r²SCAN gives MgBaAsBr (space group P4/nmm, no. 129) (biaxially strained by +2% in the (110) plane, cell otherwise fixed) a strain energy per atom of 5.752 meV/atom and an average in-plane stress (tensile positive) of 1.491 GPa. r2SCAN+D4 gives Ag₃PO₄ (space group P-3m1, no. 164) (uniaxial strain ε = -0.5% along [11-20]) a strain energy per atom of 0.078 meV/atom and a longitudinal stress in uniaxial tension (+) or compression (−) of -0.374 GPa. LDA predicts that Zn₄SSe₂Te (space group I-42m, no. 121) (uniaxial strain ε = -1% along [001]) has a strain energy per atom of 0.453 meV/atom and a longitudinal stress in uniaxial tension (+) or compression (−) of -0.524 GPa. LDA gives gupeiite (Fe₃Si) (-2.4% [001] uniaxial strain, lateral dimensions fixed) (remark: doubtful) a strain energy per atom of 7.004 meV/atom. rVV10 gives δ-GaSe (space group P63mc) (+2% uniaxial strain along [1-100], other dimensions held) a strain energy per atom of 2.674 meV/atom and a longitudinal stress in uniaxial tension (+) or compression (−) of 1.638 GPa. LDA gives hexagonal diamond Si (space group P63/mmc) (-3% biaxial strain in the (10-10) plane) a strain energy per atom of 24.44 meV/atom and an average in-plane stress (tensile positive) of -6.737 GPa. GFN1-xTB (tight binding) predicts that InAl₄P₅ (indium aluminum phosphide) (space group Imm2, no. 44) (under +4.5% shear between [100] and [001]) has a strain energy per atom of 6.307 meV/atom and a τ of 2.003 GPa. r2SCAN+rVV10 gives CaMg₅Se₆ (calcium magnesium selenide) (space group C2/m, no. 12) (+1% (100) biaxial strain) a strain energy per atom of 1.779 meV/atom and an average in-plane stress (tensile positive) of 1.323 GPa. PET-OMAD-S (machine-learned potential) gives Al₂Sc₆CN (space group Fm-3m, no. 225) (uniaxial strain ε = +2.4% along [111]) a strain energy per atom of 5.910 meV/atom and a longitudinal stress in uniaxial tension (+) or compression (−) of 4.544 GPa. PET-MAD-S 1.6 (machine-learned potential) gives Zn₃MoO₆ (zinc molybdenum oxide) (space group R3, no. 146) (-2% (0001) biaxial strain) a strain energy per atom of 7.570 meV/atom and an average in-plane stress (tensile positive) of -5.811 GPa. PET-OMat-S (machine-learned potential) predicts that BaCaMgTe₃ (barium calcium magnesium telluride) (space group Cmcm, no. 63) (+3% (100) biaxial strain) has a strain energy per atom of 6.873 meV/atom and an average in-plane stress (tensile positive) of 0.968 GPa. HISS predicts that BaScSiF (space group P4/nmm) (+1.5% biaxial strain in the (100) plane) has a strain energy per atom of 3.195 meV/atom and an average in-plane stress (tensile positive) of 1.330 GPa. PET-OMAD-S (machine-learned potential) predicts that alpha-SrSiO3 (space group C2/c) (-1.6% biaxial strain in the (100) plane) has a strain energy per atom of 3.678 meV/atom and an average in-plane stress (tensile positive) of -2.540 GPa. PET-OMat-S (machine-learned potential) predicts that Al3PAsSb (space group C222) (-3% uniaxial strain along [010]) has a strain energy per atom of 4.380 meV/atom and a longitudinal stress in uniaxial tension (+) or compression (−) of -1.794 GPa. MEAM (force field) gives B19 PtTi (space group Pmma, no. 51) (+4.5% [001] uniaxial strain, lateral dimensions fixed) a strain energy per atom of 31.14 meV/atom and a longitudinal stress in uniaxial tension (+) or compression (−) of 13.28 GPa. PET-OMAD-S+D3(BJ) (machine-learned potential) gives Al₂B₃N₅ (space group Imm2, no. 44) (biaxially strained by +2% in the (001) plane, cell otherwise fixed) a strain energy per atom of 11.59 meV/atom and an average in-plane stress (tensile positive) of 12.04 GPa. GGA-PBEsol predicts that SnHg₂SiAs₄ (space group I-4, no. 82) (biaxially strained by +2% in the (001) plane, cell otherwise fixed) has a strain energy per atom of 8.184 meV/atom and an average in-plane stress (tensile positive) of 2.412 GPa. GGA-PBEsol predicts that Ag2HgSnS4 (space group I-42m) (-0.5% uniaxial strain along [001]) has a strain energy per atom of 0.049 meV/atom and a longitudinal stress in uniaxial tension (+) or compression (−) of -0.129 GPa. GGA-PBEsol predicts that gamma-P₃N₅ (uniaxial strain ε = -3% along [100]) has a strain energy per atom of 23.38 meV/atom and a longitudinal stress in uniaxial tension (+) or compression (−) of -27.23 GPa. CHGNet 0.3.0 (machine-learned potential) predicts that Mn₂CoGe (manganese cobalt germanide) (space group F-43m, no. 216) (uniaxial strain ε = +0.75% along [001]) has a strain energy per atom of 0.016 meV/atom and a longitudinal stress in uniaxial tension (+) or compression (−) of 0.060 GPa. LDA predicts that α-quartz SiO₂ (space group P3₂21, no. 154) (under +4.5% shear between [1-100] and [0001]) has a strain energy per atom of 4.269 meV/atom and a τ of 2.494 GPa. mBEEF predicts that ZnO (space group F-43m) (-2.4% uniaxial strain along [001]) (remark: doubtful: the cell isn't fully relaxed) has a strain energy per atom of 0.146 meV/atom and a longitudinal stress in uniaxial tension (+) or compression (−) of -2.587 GPa. PET-OMat-S (machine-learned potential) predicts that InAg₂BS₄ (space group I-4, no. 82) (+3% (001) biaxial strain) has a strain energy per atom of 6.840 meV/atom and an average in-plane stress (tensile positive) of 1.712 GPa. PBEsol+D3(BJ) gives AlN (aluminum nitride) (space group R3m, no. 160) (uniaxial strain ε = -0.8% along [0001]) a strain energy per atom of 0.796 meV/atom and a longitudinal stress in uniaxial tension (+) or compression (−) of -3.120 GPa. PET-MAD-S 1.6+D3(BJ) (machine-learned potential) gives B-V₂O₅ (space group C2/c, no. 15) (under +3% shear between [001] and [010]) a strain energy per atom of 1.458 meV/atom and a τ of 1.476 GPa. PET-OMAD-S (machine-learned potential) predicts that GaAl₂InAs₂Sb₂ (space group Pm, no. 6) (biaxially strained by +1.5% in the (010) plane, cell otherwise fixed) has a strain energy per atom of 4.751 meV/atom and an average in-plane stress (tensile positive) of 1.817 GPa. r2SCAN+D3(BJ) gives KNO₃ (space group R3m, no. 160) (biaxially strained by +1% in the (10-10) plane, cell otherwise fixed) a strain energy per atom of -0.105 meV/atom and an average in-plane stress (tensile positive) of 0.481 GPa. r²SCAN gives ZnHg₂MgCd₂S₆ (space group Cm, no. 8) (-1% (001) biaxial strain) a strain energy per atom of 1.149 meV/atom and an average in-plane stress (tensile positive) of -0.772 GPa. r2SCAN+D3(BJ) predicts that PH4Br (space group P4/nmm) (+1.5% shear strain between [100] and [001]) has a strain energy per atom of 0.135 meV/atom and a τ of 0.227 GPa. r2SCAN+D4 predicts that MgCd₄O₅ (magnesium cadmium oxide) (space group I-4, no. 82) (uniaxial strain ε = -2.25% along [001]) has a strain energy per atom of 0.596 meV/atom and a longitudinal stress in uniaxial tension (+) or compression (−) of -0.516 GPa. GGA-PBEsol predicts that Ga2SbS4 (space group I4/m) (+2.4% biaxial strain in the (001) plane, other dimensions held) has a strain energy per atom of 3.873 meV/atom and an average in-plane stress (tensile positive) of 0.953 GPa. MACE-MPA-0 (machine-learned potential) predicts that Hf4RhZn (space group P4/mmm) (+1% biaxial strain in the (001) plane) has a strain energy per atom of 1.625 meV/atom and an average in-plane stress (tensile positive) of 1.405 GPa.